Computed values

crystal & symmetry & system & theory & energy relative to the unstrained cell [meV/atom] & mean in-plane stress, positive in tension [GPa] \\
\hline
Hf$_2$N$_2$Se & P6$_3$/mmc, No. 194 & +0.8% biaxial strain in the (0001) plane & PET-OMat-S (machine-learned potential) & 2.053 & 2.807 \\
indium nitride (InN) & - & +0.75% biaxial strain in the (0001) plane & LDA & 1.461 & 1.935 \\
In$_7$NAs$_6$ & R3m, No. 160 & +1.6% biaxial strain in the (0001) plane, other dimensions held & MACE-MPA-0 (machine-learned potential) & 5.685 & 1.990 \\
Ni7Mg & Fm-3m & +0.5% biaxial strain in the (001) plane & PBEsol & 0.340 & 1.049 \\